gaseous SiH3(SMe), name: (methanethiolato)silane by binary-encounter-Bethe (BEB) theory on Hartree-Fock orbitals with an ωB97M-V threshold (remark: not checked against measurements) → electron-impact ionization rate coefficient (Maxwellian electrons, kT = 2 eV) 3.5e-16 m³/s, electron-impact ionization rate coefficient (Maxwellian electrons, kT = 3 eV) 2.7e-15 m³/s, electron-impact ionization rate coefficient (Maxwellian electrons, kT = 5 eV) 1.7e-14 m³/s, electron-impact ionization rate coefficient (Maxwellian electrons, kT = 10 eV) 8.2e-14 m³/s
single gas-phase pair of neutral Ti and V atoms, projectile: Ti, target: V at rest, energy: lab frame, scattering: classical, potential: repulsive part, state: lowest found by scalar-relativistic r²SCAN (remark: not checked against measurements) → nuclear stopping cross section (at 194 eV) 284 eV Å², nuclear stopping cross section (at 582 eV) 524 eV Å², nuclear stopping cross section (at 1940 eV) 944 eV Å², nuclear stopping cross section (at 5819 eV) 1360 eV Å²
bare Cu(111), S atom (bonded to H, and to 3 Cu of the surface) of intact adsorbed SH, coverage 1.14 per nm² by r²SCAN ΔSCF on r²SCAN+rVV10 geometries → core-level S 2p3/2 binding energy (from the Fermi level, calibrated to one measured line) 161.97 eV
gaseous AuS, name: gold monosulfide by binary-encounter-Bethe (BEB) theory on Hartree-Fock orbitals with an ωB97M-V threshold (remark: not checked against measurements; Hartree-Fock's electronic state may differ from DFT's) → total electron-impact ionization cross section at 70 eV 9.53 Å², total electron-impact ionization cross section at 100 eV 9.18 Å², total electron-impact ionization cross section at 200 eV 7.29 Å², total electron-impact ionization cross section at 500 eV 4.32 Å², total electron-impact ionization cross section at 1000 eV 2.63 Å²
gaseous SbCl2(NHMe)⁺, doublet, cation of: dichloro(methylamido)antimony by ωB97X-D3(BJ) (remark: the ion is at best metastable) → Hirshfeld charge on the Sb atom 0.68 e, Hirshfeld charge on each Cl atom -0.06 e, Hirshfeld charge on the methylamido ligand 0.44 e, Hirshfeld spin population on the Sb atom 0.01, Hirshfeld spin population on each Cl atom 0.01, Hirshfeld spin population on the methylamido ligand 0.96
amorphous InGaZnO4, H atom (neighbours In at 1.73 Å (which has 3 O), In at 2.08 Å (5 O); nearest O at 2.40 and 2.80 Å) at an O vacancy holding one H (charge -1; as H on metal; the missing O was bonded to 3 In and 1 Zn; nearest metals Zn at 1.5 Å, Zn at 1.7 Å, Zn at 1.8 Å, Zn at 2.4 Å and Zn at 3.2 Å) by HSE06 on r²SCAN geometries (remark: such values missed their lab check, which had only other elements; a learned potential made the glass; metals trap two of the electrons, and in HSE06 such forms are almost never as stable as charge +1; includes a lasting rearrangement of the glass) → quadrupole coupling C_Q of ²H 0.076 MHz, field-gradient asymmetry η 0.08
Al(C2H5)F2 on the mixed aluminum/cobalt-terminated CoAl (110) surface by detailed balance with unit sticking on r²SCAN+rVV10//rev-vdW-DF2 (remark: the same calculation in rev-vdW-DF2 missed its lab check on binding energies; the slab's lower magnetic state isn't used) → log10 of the desorption rate constant in s⁻¹ (200 °C) -2.1, log10 of the desorption rate constant in s⁻¹ (300 °C) 1.4, log10 of the desorption rate constant in s⁻¹ (400 °C) 3.8
clean Si(001)-2×1, reaction SiH3Cl(g) → SiH2Cl* + H* (dissociative adsorption) at neighbouring atoms of two dimers in one row (bare Ge and bare Ge), 2.36 nm² cell by RPBE//r²SCAN+rVV10 (remark: not checked against measurements; a state with two lone dangling bonds may have a lower, spin-polarized form) → reaction energy (from the separated reactants to the product) -0.62 eV
single gas-phase pair of neutral Ar and Os atoms, zero of energy at infinitely separated atoms, lowest electronic state obtained by scalar-relativistic PBE0 (remark: not checked against measurements; lacks spin-orbit coupling, which matters here) → interaction energy (1.6 Å apart) 10.96 eV, interaction energy (1.8 Å apart) 4.907 eV, interaction energy (2 Å apart) 2.396 eV, interaction energy (2.2 Å apart) 1.286 eV, interaction energy (2.4 Å apart) 0.690 eV, interaction energy (2.6 Å apart) 0.399 eV
gas-phase reaction NbO(OtBu)3 → NbO(OH)(OtBu)2 + Me2C=CH2 by transition-state theory on ωB97M-V//PBE0-D3(BJ) (remark: not checked against measurements) → log10 of the high-pressure rate constant in s⁻¹ (200 °C) -9.8, log10 of the high-pressure rate constant in s⁻¹ (300 °C) -5.5, log10 of the high-pressure rate constant in s⁻¹ (400 °C) -2.4
pristine Mo(110), reaction Mo(NtBu)2(NMe2)2 → Mo(NtBu)2(NMe2)* + NMe2* (Mo(NtBu)2(NMe2)2 = bis(tert-butylimido)bis(dimethylamido)molybdenum) at a full inhibitor layer of butylphosphonic acid (bound by BuPO3H2 → PC4H10O3* + ½ H2; 5.9 per nm²), less one molecule per cell,, surface cell area 1.54 nm² by r²SCAN+rVV10 (remark: not checked against measurements; a surface atom is drawn up, over an unknown barrier; its electronic state is in doubt; the inhibitors move aside, over an unknown barrier; the reference layer relaxed to a lower form; the top may be a constrained point on the way into the layer) → transition-state energy (relative to the separated reactants) 8.07 eV, shift of the transition-state energy by the inhibitor (inhibited less uninhibited surface, each at its best site) 12.72 eV
monolayer CuInP2S6 in the CuInP2S6-type structure, uniform polarization reversal at fixed lattice, starting with the dipole pointing up, s is the path length over all atoms by r²SCAN+rVV10 (remark: not checked against measurements) → height of the mobile cation above the layer's middle at s = 0.27 Å 1.13 Å, height of the mobile cation above the layer's middle at s = 0.56 Å 0.87 Å, height of the mobile cation above the layer's middle at s = 0.88 Å 0.59 Å, height of the mobile cation above the layer's middle at s = 1.14 Å 0.36 Å, height of the mobile cation above the layer's middle at s = 1.38 Å 0.18 Å, height of the mobile cation above the layer's middle at s = 1.79 Å 0.00 Å
pristine W(110), reaction [S]* + Hf(OtBu)4 → OtBu* + [S]Hf(OtBu)3* (Hf(OtBu)4 = tetrakis(tert-butoxo)hafnium) at a full inhibitor layer of butanethiol (bound by BuSH → C4H9* + S* + ½ H2; 2.7 per nm²), at a gas pressure of 10 Pa, in a 1.48 nm² simulation cell by transition-state theory on optB88-vdW//r²SCAN+rVV10 (remark: not checked against measurements; with estimated vibrations) → log10 of the rate constant of the reaction from the adsorbed state in s⁻¹ (250 °C) -13.4
Hf0.5Zr0.5O2 (polar orthorhombic Pca2₁) doped with Ca on 6.25% of the cation sublattice and charge-balanced by vacancies on 3.12% of O sites, stress-free, single Hf15Zr15Ca2O62 special quasirandom structure, collective polarization reversal through the nonpolar tetragonal intermediate by PBEsol (remark: the same calculation in r2SCAN+rVV10 missed its lab check; the tetragonal structure is distorted; real films switch at far lower fields) → intrinsic coercive field from the path's steepest slope (forward) 11.4 MV/cm, intrinsic coercive field from the path's steepest slope (backward) 8.8 MV/cm
Mo at the (10-11)[1-210] symmetric tilt grain boundary in hcp Ru, one solute atom per 0.66 nm² by RPBE (remark: only its sign in r2SCAN was checked against measurements) → Rice-Wang change in the work of separation per solute atom (negative if embrittling) (solute at its most stable site on either fracture surface) -0.06 eV
solid Al(C5H6ClO2)3 (C5H6ClO2 has SMILES CC(=O)C(Cl)=C(C)[O-]), molecular crystal, SG C2/c, 2 f.u./primitive cell by r²SCAN+rVV10//rev-vdW-DF2 (remark: the same calculation in rev-vdW-DF2 missed its lab check on differences between like compounds) → static sublimation energy (no vibrations) 156.4 kJ/mol, sublimation enthalpy at 298 K (estimated as the static energy minus 2RT) 151.5 kJ/mol
TiN (titanium(III) nitride) (space group Fm-3m, #225), unsupported 0.21-nm-thick nanosheet with (100) faces, made, 1 monolayer, 300 K, transport along [011] by PBEsol on rescaled r²SCAN geometries (remark: not checked against measurements) → ballistic conductance per width 3.69 G₀/nm, ballistic conductance per cross-sectional area 1.36 ×10¹⁵ S/m², ratio to the bulk's ballistic conductance per area 1.07, ratio to the bulk's conductivity (at the same constant relaxation time) 0.641, share of the ballistic conductance in the majority spin channel 86 %
CoSi2 (cobalt disilicide), (153) slab, fluorite structure, unreconstructed, vicinal to (111), terraces terminated by a complete Si-Co-Si trilayer, most stable edge termination in PBEsol at mid-range chemical potentials, lowest-coordinated atom 5-fold Si, Si excess of 1 per period relative to bulk plus terraces by r²SCAN+rVV10 on rescaled PBEsol geometries (remark: not checked against measurements) → work function 5.00 eV
GaP (gallium monophosphide) (space group F-43m, #216), three-layer twin on (111), both interfaces combined by r2SCAN → expansion normal to the fault 0.031 Å, step in an electron's potential energy across the fault (going towards the cation face) -0.010 eV
rutile cell of 8 TiO2 formula units in which germanium replaces 1 of the titanium atoms, (001) film at +2% biaxial strain, space group P1, the ideal rutile cell's axes a ≤ b, single domain at 0 K and fixed strain by PBEsol (remark: the same calculation in r2SCAN+rVV10 missed its lab check; functionals disagree on whether it's polar; the cell is polar, so this may be a frozen ferroelectric's response; undoped rutile TiO2 comes out much too soft) → lowest principal static permittivity 78.5, middle principal static permittivity 222, highest principal static permittivity 680
YOsB4 (space group Pbam, #55), structure optimized with r2SCAN, axes chosen so that b > a > c by r²SCAN + Boltzmann transport with a constant mean free path (remark: this method missed its lab check) → apparent carrier density from the size of the mean Hall coefficient at 295 K 0.723 ×10²² cm⁻³, Hall mobility at 295 K per nm of mean free path 2.90 cm²/(V s)
Ga-doped monoclinic ZrO2 (P21/c) with Ga on 6.25% of cation sites and charge-compensating vacancies on 1.56% of O sites, stress-free, Zr30Ga2O63 SQS supercell, one configuration by HSE06 on r²SCAN+rVV10 geometries (remark: not checked against measurements) → highest filled level relative to the polar Pca21 phase's (aligned at the anions) 0.03 eV, lowest empty level relative to the polar Pca21 phase's (aligned at the anions) 0.07 eV
TaC (space group Fm-3m), Ni migration by the vacancy mechanism, on Ta's site, paired with a vacancy of Ta by RPBE on r²SCAN geometries (remark: not checked against measurements; a lower path may be missing; activation energies built on it missed their lab check) → migration barrier (in all three dimensions) 3.65 eV, top of the highest hop in which the guest moves (above the lowest guest-vacancy pair) 0.44 eV
diamond cubic elemental silicon (space group Fd-3m, #227), Sc_i, charge +1, spin 1, about C3v symmetry, nucleus: Si with 4 Si at 2.32 to 2.35 Å, 4.83 Å from the atom with the most spin, mean of 3 alike by PBEsol on HSE06 geometries (remark: the ground state is unsure) → net spin on the atom (in its Voronoi cell) 0.009 electrons
Si–O bond scission in Si(CH3)(OH)2–OSi(OH)3 (low-k SiCOH cluster model) by HF together with H3O⁺ in water, reactants plus 3 explicit H2O, preformed etchant complex conc. 1 M, associative mechanism, alt. to lowest path found by ωB97M-V/C-PCM//B3LYP-D4 (remark: this method missed its lab check) → Gibbs energy barrier at 25 °C (largest rise from the reactants or any minimum reached first) 64.7 kJ/mol
gas-phase dissociation RhMe(CO) → Rh(CO) + CH3 by r²SCAN-D4//ωB97X-D3(BJ) (remark: not checked against measurements) → bond dissociation energy at 0 K 2.37 eV
reaction H2O* + O* → 2 OH* on Si-terminated tetragonal MoSi2(112) precovered with 14.5 O per nm², supercell area of 1.24 nm² by RPBE//rev-vdW-DF2 (remark: not checked against measurements; the surface itself rearranges; the layer rearranges into a lower form than its reference; the layer has a lower arrangement that the search missed; may include a further rebuilding of the surface) → reaction energy (each species adsorbed separately) -0.07 eV
amorphous SiO2 surface with an OH density of 4.1 nm⁻², reaction O-H* + MoOCl4 → O-MoOCl3* + HCl at a full inhibitor layer of ethanol (bound by EtOH + OH* → C2H5O* + H2O; 3.4 per nm²), less one molecule per cell,, surface cell area 1.45 nm² by r²SCAN+rVV10 (remark: not checked against measurements; one patch of a glass that a learned potential made; the slab has a lower form) → reaction energy (from the separated reactants to the adsorbed products) -0.32 eV
electron-induced loss of a singly charged chlorine cation from gas-phase Ta(SiH3)Cl4 leaving neutral Ta(SiH3)Cl3 and 2 free electrons by B2GP-PLYP-D3(BJ)//ωB97X-D3(BJ) (remark: not checked against measurements) → thermochemical threshold energy at 0 K 16.86 eV
SiMe3(NEt2) adsorbed on hydroxylated anatase TiO2(001), with 4.7 terminal OH per nm², intact molecule, surface coverage 0.78 nm^-2 by ωB97M-V//r²SCAN+rVV10 (remark: not checked against measurements; the real surface's reconstruction is left out; at best metastable, as a reacted form is lower in r2SCAN+rVV10) → adsorption energy (negative if bound) -0.87 eV
single Rh adatom at an A-type step on Rh(111) with Ru in every other edge site by RPBE (remark: the slab's magnetism may be an artefact; the added element's arrangement is assumed) → energy at the step's foot relative to the terrace -1.079 eV
germanium-doped HfO2, antipolar orthorhombic phase (Pbca), dopant concentration 18.8% of cation sites, stress-free, Hf26Ge6O64 SQS supercell, one configuration by PBEsol (remark: not checked against measurements) → shortest edge of the pseudocubic cell 4.959 Å, middle edge of the pseudocubic cell 5.023 Å, longest edge of the pseudocubic cell 5.169 Å